α-cristobalite SiO2(101) with 4.9 single silanols per nm², band of the Si-O stretch of OH bonded to Si (mixed with the motion of the slab's own bonds; bend of OH bonded to Si; the higher in wavenumber of 2 such; 2 modes per cell) at the reacting site before the step O-MoCl4* + BEt3 → O-MoEtCl3* + BEt2Cl (earlier: MoCl5 binds at O-H and loses Cl as HCl), 1.6 nm² cell; GGA-PBEsol; average length of the bonds undergoing the stretching vibration: 1.633 angstrom